Calculated properties

clean Mo(110) surface, reaction SiMe3(NMe2) → SiC4H12N* + CH3* (SiMe3(NMe2) = (dimethylamino)trimethylsilane), 1.12 nm² supercell
functional: r2SCAN+rVV10
Si-C distance at the transition state (a bond that the reaction breaks): 1.97 Å
lower bound on the transition state's imaginary frequency: 99 cm-1

amorphous InGaZnO4 of low density (4.75 g/cm³), Ga atom (neighbours O at 1.83, 1.84, 1.85 and 1.87 Å; nearest metal Ga at 3.18 Å), defect-free, quenched sample 5
functional: HSE06 ΔSCF on r2SCAN geometries
remark: not checked against measurements; a learned potential made the glass
core-level Ga 2p binding-energy shift (relative to its element's mean in the defect-free film): -0.04 eV

the gas-phase dissociation Mo(CO)4(PF3) → Mo(CO)3(PF3) + CO
functional: ωB97M-V//ωB97X-D3(BJ)
remark: not checked against measurements
bond dissociation energy at 0 K: 1.54 eV

Cu₂Sc in I4/mmm, no. 139, relaxed using the r2SCAN functional
functional: HSE06 + Boltzmann transport with a constant relaxation time
remark: the same calculation in r2SCAN missed its lab check on Hall coefficients for a constant mean free path
ordinary weak-field Hall coefficient at 295 K (negative if electron-like) (field along a): -2.67 ×10⁻¹⁰ m³/C
ordinary weak-field Hall coefficient at 295 K (negative if electron-like) (field along c): 1.17 ×10⁻¹⁰ m³/C
ordinary weak-field Hall coefficient at 295 K (negative if electron-like) (averaged over directions): -1.39 ×10⁻¹⁰ m³/C

RhSi in Pnma, no. 62, N bound to the Si vacancy, N coordinated by 2 Si and 3 Rh, vacancy formation energy included, N referenced to N₂ gas and removed Si to elemental Si
functional: PBEsol on rescaled r2SCAN geometries
remark: not checked against measurements
solution energy (without zero-point energy): 4.16 eV
solution energy (with zero-point energy from r2SCAN): 4.15 eV

TiCl4 adsorbed on hydroxylated monoclinic HfO2(001), with 7.6 bridging OH per nm², coverage 0.95 per nm², intact
functional: HSE06-D3//r2SCAN+rVV10
remark: not checked against measurements
adsorption energy (negative if bound): -2.40 eV

freestanding (111)-oriented Hf₀.₅Zr₀.₅O₂ thin film 4 cation layers thick, cut from the ferroelectric orthorhombic Pca2_1 phase, polarization along the c axis, alternating Hf/Zr layers, bare surfaces
functional: r2SCAN on r2SCAN+rVV10 geometries
remark: not checked against measurements; includes the effect of the field from its faces' net charge
excess energy per surface area (mean of both faces, relative to the crystal): 1.384 J/m²
energy relative to the bulk monoclinic (P21/c) phase: 544.8 meV per cation

monoanion [CoF₂(OH)(H₂O)₃]⁻ in water solution, octahedral quartet, three unpaired electrons
functional: B3LYP-D4/C-PCM with 12 explicit outer waters
mean bond length from Co to F: 2.089 Å
mean bond length from Co to hydroxide: 2.047 Å
mean bond length from Co to water: 2.200 Å
number of hydrogen bonds donated to the outer waters: 7
number of hydrogen bonds accepted from the outer waters: 9

the gas-phase reaction RhCp(CO)2 → Rh(CO)2 + Cp
functional: a collision-limit estimate on ωB97M(2)//PBE0-D3(BJ)
remark: not checked against measurements; far from the other functionals
log10 of an upper bound on the high-pressure rate constant in s⁻¹ (200 °C): -25.0
log10 of an upper bound on the high-pressure rate constant in s⁻¹ (300 °C): -17.1
log10 of an upper bound on the high-pressure rate constant in s⁻¹ (400 °C): -11.5

electron-impact dissociative attachment of MoOBr₃ gas forming MoOBr₂ and Br⁻
functional: PBE0-D3(BJ)//ωB97X-D3(BJ)
remark: not checked against measurements
thermochemical threshold energy at 0 K: -0.48 eV

Mg-doped layered hexagonal ZnO (16.7% of cation sites, layers held flat), Zn₄₀Mg₈O₄₈ SQS supercell, one configuration, coherent with wurtzite (0001) at -3% biaxial strain
functional: HSE06 on r2SCAN+rVV10 geometries
remark: not checked against measurements
highest filled level relative to the wurtzite film's (aligned at the anions): 0.04 eV
lowest empty level relative to the wurtzite film's (aligned at the anions): -0.14 eV

reactant adduct of the vapor-phase abstraction step Al(C₂H₅)₃ + OH → Al(C₂H₄)(C₂H₅)₂ + H₂O, multiplicity = 2
functional: ωB97X-D3(BJ)
C-H distance (bond that the reaction breaks): 1.10 Å
C-H Mayer bond order (bond that the reaction breaks): 0.97
O-H distance (bond that the reaction forms): 3.05 Å
O-H Mayer bond order (bond that the reaction forms): 0.00